DFT results

Compound & Symmetry & System & Functional & Remark & Result \\
\hline
monoclinic ZrO2 & P21/c & Os on Zr's site, charge 0, spin 1, about C1 symmetry & DD-PBE0 on HSE06 geometries & - & total oxygen spin population 0.45 electrons; total osmium spin population 1.51 electrons; total zirconium spin population 0.04 electrons \\
rutile (TiO2) & - & Pd at the Ti position, q = +2, S = 1, approx. Cs point group & DD-PBE0 on HSE06 geometries & a lower, rearranged state exists & total oxygen spin population 1.92 electrons; total palladium spin population 0.19 electrons; total titanium spin population -0.12 electrons \\